* reaction of HF with Si(OSiH₃)₂(OCH₃)–OSiH₃ (model compound for SiO₂) that cleaves the Si–O linkage in aqueous solution, with 3 extra explicit water molecules and 1 M etchant, via an associative route: ωB97M-V/SMD//B3LYP-D4 (remark: this method missed its lab check; in ωB97M-V/SMD it lies below a neighboring minimum, so is no barrier from that side) Gibbs free energy of the second transition state (H transfer) relative to the separated reactants at 25 °C 46.5 kJ mol⁻¹, relative Gibbs energy of TS3 (Si-O scission, 25 °C, separated reactants = 0) 43.9 kJ mol⁻¹
* rutile cell of 16 TiO₂ formula units in which 1 Al and 1 Ta occupy Ti sites, lowest arrangement found, stress-free, space group Fmmm: DD-PBE0 on r2SCAN+rVV10 geometries (remark: not checked against measurements) calculated E_gap 3.09 eV
* gaseous Zr(OMe)2⁻, doublet, anion of: dimethoxozirconium: ωB97X-D3(BJ) distance from central Zr to ligand O 1.979 angstrom, angle O-Zr-O 178 deg
* MoO₂Cl₂/fluorinated rutile-TiO₂(110) (F_t 5.2 nm⁻², F_br 5.2 nm⁻²), 0.87 intact molecules per nm²: r2SCAN+rVV10 (remark: the surface is metastable, as it has a lower form) net charge of the adsorbed species by Bader partitioning 0.19 e, VL shift upon adsorption -0.23 eV